Formula & Symmetry & Functional & Result \\
\hline
PdAc$_{2}$LiO$_{6}$ & P2$_{1}$/c & DFT-r2SCAN & Pd local moment 0.29 Bohr magnetons \\
Co$_{10}$HfY & Pmmm & DFT-r2SCAN & saturation magnetization 1.13 T; spin polarization at E$_{F}$ -49 % \\
Y4ZnTe3 & Cmmm & DFT-HSE06 & calculated fundamental gap including spin–orbit effects 0.00 eV \\
Pb$_{3}$Rb$_{2}$I$_{8}$ & C2/m & r2SCAN+rVV10 & electric field gradient V$_{zz}$ at Rb -2.23 ×10²¹ V/m²; EFG asymmetry parameter η at the Rb site 0.03; magnitude of e²qQ/h at the Rb site 7.20 MHz; frequency of the uppermost Rb NQR line 3.60 MHz \\
Sr$_{2}$FeNbO$_{6}$ (strontium iron niobate) & P2$_{1}$/c & r2SCAN+U & electron band mass 2.80 m₀ \\
ZrYSb & P4/nmm & r2SCAN+rVV10 & electric field gradient V$_{zz}$ at Y -4.92 ×10²¹ V/m²; EFG asymmetry parameter η at the Y site 0.00; electric field gradient V$_{zz}$ at Zr 2.26 ×10²¹ V/m²; EFG asymmetry parameter η at the Zr site 0.00; magnitude of e²qQ/h at the Zr site 9.61 MHz; frequency of the uppermost Zr NQR line 2.88 MHz \\
GaYCa & Cmcm & DFT-r2SCAN & E$_{f}$ -0.45 eV atom⁻¹ \\
Bi$_{2}$Ni$_{2}$ScY & Pm & DFT-r2SCAN & shortest Ni–Bi bond length 2.65 Å; shortest Sc–Ni bond length 2.66 Å; shortest Y–Ni bond length 2.74 Å \\
Ag$_{2}$Ca$_{4}$Ba & P2$_{1}$/m & DFT-r2SCAN & volume 35.8 Å³/atom \\
EuOHAt & Pnma & DFT-r2SCAN & hole effective mass along [010] 35 m₀ \\
PdPtCuIn & Pmmm & DFT-r2SCAN & mean Bader atomic volume of palladium 16.4 Å3; mean Bader atomic volume of platinum 19.3 Å3; mean Bader atomic volume of copper 11.7 Å3; mean Bader atomic volume of indium 14.0 Å3 \\
Na$_{2}$Zn$_{3}$Se$_{4}$O$_{12}$ & C2/c & DFT-r2SCAN & Zn 3d electron count per atom (filled states) 9.9; normalized first moment of the occupied Zn 3d projected density of states about the VBM -4.57 eV; Se 4p electron count per atom (filled states) 2.1; normalized first moment of the occupied Se 4p projected density of states about the VBM -4.93 eV; O 2p electron count per atom (filled states) 5.0; normalized first moment of the occupied O 2p projected density of states about the VBM -2.89 eV \\
BiIn$_{5}$ & R32 & DFT-r2SCAN & mean net atomic charge of In from Bader analysis 0.06 e; mean net atomic charge of Bi from Bader analysis -0.30 e \\
Zn$_{2}$YNaF$_{8}$ & I422 & DFT-r2SCAN & in-plane (ab) hole effective mass 8.3 m₀; hole mass parallel to the c-axis 1.7 m₀ \\
InSr$_{4}$O$_{5}$ & I4 & DFT-r2SCAN & unscreened plasma frequency 1.80 eV; Fermi velocity v$_{F}$ (rms) 3.94 ×10⁵ m/s; interconnect figure of merit ρλ 60.5 ×10⁻¹⁶ Ω m²; lowest plasma frequency ω$_{p}$ 0.62 eV; ħω_p (max) 3.00 eV; electrical resistivity times electron mean free path (ρ·λ) for transport along the best axis 21.7 ×10⁻¹⁶ Ω m² \\
Fr2KGa3F12 & R-3m & r2SCAN shifted to the HSE06 gap & absorption threshold for vertical transitions at α = 1 μm⁻¹ 8.09 eV; calculated offset of the absorption onset above the band gap 0.22 eV; absorption threshold for vertical transitions at α = 10 μm⁻¹ 8.89 eV; absorption coefficient at 589 nm from direct transitions 0.00 per μm; η$_{max}$ of an ideal 0.5 μm thick solar cell (direct transitions only) 0.0 % \\
BaLaMg2Rh & P4/mmm & DFT-r2SCAN & E$_{f}$ -0.36 eV atom⁻¹ \\
Fe$_{3}$Ti$_{2}$Si & P6$_{3}$/mmc & DFT-r2SCAN & absorption cross section per particle volume (C$_{abs}$/V) for a small sphere immersed in water, 400 to 700 nm 12 μm²/μm³; absorption cross section per particle volume (C$_{abs}$/V) for a small sphere immersed in water, 700 to 1350 nm 3.7 μm²/μm³ \\
CuCoLa$_{2}$ & P2$_{1}$/m & DFT-r2SCAN & elastic shear modulus 12.7 GPa; Young's modulus 34.8 GPa; Poisson ratio 0.36; mass density 7.01 g/cc; modulus of hydrostatic compression 42.1 GPa; elastic anisotropy index Aᵁ 1.2 \\
Na4SrSi2Te6 & C2 & r2SCAN+rVV10 & E$_{f}$ -0.94 eV atom⁻¹ \\
Cs$_{2}$HgN$_{2}$O$_{6}$ & C2/m & DFT-HSE06 & calculated energy band gap 4.20 eV \\
Ta$_{4}$BS$_{5}$ & C2/m & DFT-r2SCAN & compression modulus 93 GPa \\
ReCaN$_{3}$ & C2/c & DFT-r2SCAN & splitting of the top two valence bands 0.00 eV \\
AuNi$_{2}$Y$_{6}$ & Immm & DFT-r2SCAN & g(E$_{F}$) 0.99 per eV per atom \\